Computed values

We ran r2SCAN+D3(BJ) on the Bi<sub>Te</sub> defect in ordered GaTe<sub>0.25</sub>S<sub>0.75</sub> (#156) (1 in 4) (remark: doubtful) and found that its substitution energy E<sub>sub</sub> is 1.05 eV. We ran r2SCAN+D3(BJ) on the H<sub>O</sub> defect in Ca<sub>4</sub>AsBiO (#107) (1 in 5) and found that its net spin magnetization integrated over the cell is 1 μB and its maximum atom-resolved spin moment is 0.090 μB. We ran MACE-MPA-0 (machine-learned potential) on the Zr<sub>Sc</sub> defect in Sc<sub>2</sub>HfRh<sub>9</sub> (#123) (1 in 8) and found that its substitution energy E<sub>sub</sub> is -0.32 eV. We ran GGA-PBEsol on Mn<sub>2</sub>TiS<sub>4</sub> (#12) and found that its density of states within about 0.2 eV of the Fermi energy is 0.656 states/eV per atom, its spin polarisation near the Fermi level is -10.03 %, its Voigt–Reuss–Hill shear modulus is 60.79 GPa, its Young's modulus (Voigt–Reuss–Hill average) is 146.2 GPa, its maximum atom-resolved spin moment is 2.405 μB and its Poisson's ratio from the Hill-averaged bulk and shear moduli is 0.203. We ran PET-OMAD-S (machine-learned potential) on BaSr3Ge2As4 (P21) and found that its V/N is 27.8 A^3/atom. When the Ta<sub>Nb</sub> defect in NbIr<sub>2</sub>Rh (#123) (25% Ta) is calculated with optB88-vdW (remark: doubtful: the k-mesh, or the interpolation on it, may be too coarse), the density of states within about 0.4 eV of the Fermi energy is 0.492 states/eV per atom. When MgCu<sub>2</sub>SiS<sub>3</sub>Se (#8) is calculated with HSE, the length of lattice vector a is 7.757 Å, the lattice parameter b is 7.726 Å, the cell parameter along the c axis is 6.487 Å, the calculated density is 3.751 g cm⁻³, the ⟨d<sub>NN</sub>⟩ is 2.241 Å and the average distance between Si and its 4 nearest neighbours is 2.173 Å. When the neutral V<sub>O</sub> defect (next to 2 Bi) in BaBi<sub>4</sub>O<sub>6</sub>Cl<sub>2</sub> (#139) (26-atom cell, from the pure elements) is calculated with vdW-DF2 (remark: doubtful: it includes the strain energy of another functional's geometry), the ΔE<sub>f</sub> is 2.05 eV. When Al<sub>2</sub>Se<sub>2</sub>S<sub>3</sub> (#12) is calculated with r2SCAN+D3(BJ), the K<sub>0</sub> is 24 GPa. When a (0 0 1)-oriented CaPtGe surface (#14) (7.0 Å film) is calculated with r2SCAN+SOC, the density of states within about 0.2 eV of the Fermi energy is 0.596 states/eV per atom. When ZrSSe (Pnma) is calculated with r²SCAN, the E<sub>form</sub> is -1.58 eV per atom. When a (0 0 1)-oriented Bi<sub>3</sub>GaO<sub>6</sub> surface (#14) (8.1 Å film) is calculated with r²SCAN, the EA is 2.44 eV. We ran GGA-PBEsol on Au substituting for Pd in BaPd2Al3 (Cmcm) (1 in 8) and found that its substitution energy E<sub>sub</sub> is 0.50 eV. We ran TM on Zn6SSe2Te3 (P3m1) (remark: doubtful: it includes the strain energy of another functional's geometry) and found that its E<sub>form</sub> is -0.46 eV per atom. When Bi substituting for Sb (site 1 of 2) in Al5As3Sb2 (Cm) (1 in 6) is calculated with vdW-DF-C09 (remark: doubtful: it includes the strain energy of another functional's geometry), the substitution energy E<sub>sub</sub> is 0.58 eV. We ran HSE on Zr<sub>4</sub>PtSi (#124) and found that its calculated band gap E<sub>g</sub> is 0.00 eV. When HfMn<sub>5</sub>O<sub>6</sub> (#174) is calculated with SOGGA11 (remark: not the ground state), the E<sub>form</sub> is -1.28 eV per atom. When the Br<sub>Se</sub> defect in Cu<sub>2</sub>HfS<sub>2</sub>Se (#2) (1 in 4) is calculated with GGA-PBEsol, the substitution energy E<sub>sub</sub> is 0.95 eV. We ran LDA on a neutral Al vacancy (next to 2 Al, 8 Cu and 1 Ni) in NiCu5Al4 (Cm) (30-atom cell) and found that its density of states within about 0.4 eV of the Fermi energy is 0.342 states/eV per atom. When the Ba<sub>La</sub> defect in LaO<sub>2</sub> (#71) (1 in 10) is calculated with GGA-PBEsol (remark: doubtful), the net spin magnetization integrated over the cell is 0.554 μB and the maximum atom-resolved spin moment is 0.037 μB. We ran r²SCAN on the (101) surface of SrCa2Au3 (P4/mmm) (3.4 Å film) and found that its ⟨d<sub>NN</sub>⟩ is 2.953 Å, its slab thickness between the outermost nuclei is 2.862 Å and its minimum nearest-neighbour distance is 2.911 Å. When chalcopyrite CdSnSb<sub>2</sub> is calculated with MACE-MPA-0 (machine-learned potential), the E<sub>form</sub> is -0.04 eV per atom. We ran HSE on BaGa<sub>4</sub>O<sub>7</sub> (#15) and found that its calculated maximum bandgap in the neighbourhood of the Fermi energy is 4.248 eV and its calculated energy gap between occupied and unoccupied states is 4.248 eV. We ran PET-OMAD-S (machine-learned potential) on ordered Li<sub>2</sub>SiSe<sub>0.5</sub>S<sub>2.5</sub> (#8) and found that its E<sub>form</sub> is -1.04 eV per atom. When the Sn<sub>As</sub> defect in ordered ZnSiP<sub>1.5</sub>As<sub>0.5</sub> (#5) (1 in 4) is calculated with r²SCAN, the length of lattice vector a is 11.94 Å, the lattice parameter b is 5.438 Å, the cell parameter along the c axis is 5.442 Å, the average nearest-neighbor distance at the 4-coordinate dopant site is 2.553 Å and the atomic volume change ΔΩ/Ω<sub>0</sub> is 1.656 %. We ran DSH on the W<sub>Pt</sub> defect (site 3 of 3) in PtS (platinum(II) sulfide) (#84) (1 in 16) and found that its calculated energy gap between occupied and unoccupied states is 0.319 eV, its net spin magnetization integrated over the cell is 4 μB and its maximum atom-resolved spin moment is 2.588 μB. When Mn<sub>2</sub>FePd<sub>3</sub>Ni<sub>3</sub> (#155) is calculated with GGA-PBEsol (remark: not the ground state), the V/N is 12.7 A^3/atom. When the Co<sub>Pd</sub> defect in MgPd<sub>2</sub>Cu (#123) (1 in 16) is calculated with PET-OMat-S (machine-learned potential) (remark: doubtful: it relaxed to a cell whose proportions differ from the given one's by over 8%), the substitution energy E<sub>sub</sub> is 1.73 eV. We ran HSE on Y5CuIn4 (P4/mmm) and found that its density of states within about 0.2 eV of the Fermi energy is 0.497 states/eV per atom. When inverse Heusler Fe<sub>2</sub>CoAl is calculated with EAM (force field), the lowest zone-center optical phonon frequency (negative if imaginary) is 213.3 cm-1. When Zr substituting for Zn in wurtzite ZnO (P63mc) (1 in 18) is calculated with SCAN, the reflectance R at λ = 589 nm is 1.436 %, the refractive index at a wavelength of 589 nm is 1.248, the absorption index k at 589 nm is 0.106, the refractive index at a wavelength of 193 nm is 2.055 and the absorption index k at 193 nm is 0.669. We ran rVV10 on CrS2 (R3m) and found that its m<sub>h</sub>* (harmonic average over directions) is 1.538 m0.